Computed values

a near-interface Mo vacancy in the amorphous HfO2/monolayer MoS2 stack (3.1 Å into the monolayer MoS2 from interface 2, at a site bonded to 6 S) was studied in HSE06+D3(BJ) (remark: one site in one model; the carrier is trapped on other atoms nearby; this method missed its lab check), where its A_iso(95Mo) of the atom with the highest spin population, q = -1 equals 50.8 MHz.

Within HSE06+D3(BJ), the H-decorated V_S near the interface between amorphous SiO2 and monolayer MoS2 (1.5 Å into the monolayer MoS2 from interface 1) (remark: one site in one model; this method missed its lab check) is found to have an A_iso(95Mo) of the atom with the highest spin population, q = 0 of 47.7 MHz.